r²SCAN+U gives CaCrTiP3O12 (No. 161) an avg. Bader charge (Ca) of 1.69 e, an avg. Bader charge (Cr) of 2.03 e, an avg. Bader charge (Ti) of 2.50 e, an avg. Bader charge (P) of 3.91 e and an avg. Bader charge (O) of -1.50 e. r2SCAN predicts that Zn2Ir4FeZr (No. 123) has an avg. Bader charge (Zr) of 1.81 e, an avg. Bader charge (Fe) of 0.87 e, an avg. Bader charge (Ir) of -0.93 e and an avg. Bader charge (Zn) of 0.51 e. r2SCAN gives ScMg2LiSe4 (No. 10) an avg. Bader charge (Li) of 0.90 e, an avg. Bader charge (Mg) of 1.69 e, an avg. Bader charge (Sc) of 1.83 e and an avg. Bader charge (Se) of -1.53 e. r2SCAN predicts that InPt6Nb (No. 123) has an avg. Bader charge (Nb) of 1.77 e, an avg. Bader charge (Pt) of -0.48 e and an avg. Bader charge (In) of 1.09 e. r2SCAN gives TiIr (Cmcm) an avg. Bader charge (Ti) of 1.57 e and an avg. Bader charge (Ir) of -1.57 e. r²SCAN+rVV10 gives Bi2Sn4Sb (No. 166) an avg. Bader charge (Sn) of 0.23 e, an avg. Bader charge (Bi) of -0.23 e and an avg. Bader charge (Sb) of -0.45 e. r2SCAN predicts that Ag2AuF8 (C2/m) has an avg. Bader charge (Ag) of 1.22 e, an avg. Bader charge (Au) of 2.05 e and an avg. Bader charge (F) of -0.56 e. r²SCAN+rVV10 gives Ru3(CO)6Cl6·8H2O (P-1) an avg. Bader charge (Ru) of 1.18 e, an avg. Bader charge (H) of 0.62 e, an avg. Bader charge (C) of 1.11 e, an avg. Bader charge (O) of -1.18 e and an avg. Bader charge (Cl) of -0.60 e. r2SCAN gives LaBO3 (No. 62) an avg. Bader charge (La) of 2.26 e, an avg. Bader charge (B) of 2.39 e and an avg. Bader charge (O) of -1.55 e. r²SCAN+rVV10 gives BiTl2LiBr6 (No. 14) an avg. Bader charge (Li) of 0.91 e, an avg. Bader charge (Tl) of 0.71 e, an avg. Bader charge (Bi) of 1.53 e and an avg. Bader charge (Br) of -0.64 e. r2SCAN gives CmS2 (No. 14) an average QTAIM charge on Cm of 1.86 e and an avg. Bader charge (S) of -0.93 e. r2SCAN predicts that Rb2GeO2S (No. 2) has an avg. Bader charge (Rb) of 0.85 e, an avg. Bader charge (Ge) of 2.07 e, an avg. Bader charge (O) of -1.33 e and an avg. Bader charge (S) of -1.11 e. r2SCAN gives Rh5Mg2GeP2 (No. 127) an avg. Bader charge (Mg) of 1.66 e, an avg. Bader charge (Rh) of -0.56 e, an avg. Bader charge (Ge) of 0.14 e and an avg. Bader charge (P) of -0.33 e. r²SCAN+U gives SmCrTeO6 (P-31c) an avg. Bader charge (Sm) of 2.35 e, an avg. Bader charge (Cr) of 1.89 e, an avg. Bader charge (Te) of 3.43 e and an avg. Bader charge (O) of -1.28 e. r²SCAN+rVV10 gives C5H12CuN2O4 (P-1) an avg. Bader charge (N) of -0.10 e, an avg. Bader charge (H) of 0.04 e, an avg. Bader charge (Cu) of 1.15 e, an avg. Bader charge (C) of 0.28 e and an avg. Bader charge (O) of -0.70 e. r2SCAN gives RuBi2Ba3O9 (No. 2) an avg. Bader charge (Ba) of 1.60 e, an avg. Bader charge (Bi) of 2.13 e, an avg. Bader charge (Ru) of 2.09 e and an avg. Bader charge (O) of -1.24 e.